## SiO2 [P6222]
PBE results
electron band mass: 0.52 m₀
expt.: SiO2 (amorphous): electron mass 0.5 m_e (film, tunnelling effective mass, thermally grown thin oxide, Fowler-Nordheim tunnelling)

## monoclinic SnSiO$_4$ [#4], uniaxially strained by +1.5% along [001]
PBE results
electron band mass: 0.62 m₀

## hexagonal WMo$_3$S$_8$ [#187]
r2SCAN results
electron band mass: 0.59 m₀

## Pb2ZrHfO6 [R3m]
r2SCAN results
electron band mass: 0.36 m₀